According to LDA, In2Ga3Al3N8 [R3m] has a calculated max. energy gap near EF of 1.266 eV and a calculated energy separation between the highest filled and lowest empty states of 1.266 eV.
According to HSE06, a neutral vacancy on the O sublattice (V_O) (next to 4 Li and 2 Np) in Li4NpO5 [I4/m, tetragonal] (simulation box of 30 atoms) (remark: doubtful) has a calculated max. energy gap near EF of 1.294 eV.
According to DSH, Y3ScO6 [R-3, rhombohedral] has a calculated max. energy gap near EF of 7.588 eV and a calculated energy separation between the highest filled and lowest empty states of 7.588 eV.
According to r2SCAN, neutral antisite Hg on the Zn sublattice (Hg_Zn) (site 1 of 5) in CdHgZn5Te7 [R3m, rhombohedral] (simulation box of 42 atoms) has a calculated max. energy gap near EF of 0.870 eV and a calculated energy separation between the highest filled and lowest empty states of 0.870 eV.